Simulation summary

compound; space group; case; theory; result
Ni3Pd2; C2/m, monoclinic; (100) slab, t_film = 11.2 Å; LDA; "electronic density of states near the Fermi level (within about 0.2 eV) 1.648 states/eV per atom; near-EF spin polarization -75.83 %; largest local magnetic moment (spin contribution) 0.785 μ_B"
Mg2S3Sn; P-3m1, trigonal; (10-10) slab, t_film = 13.1 Å; optB86b-vdW; computed band-gap energy 1.01 eV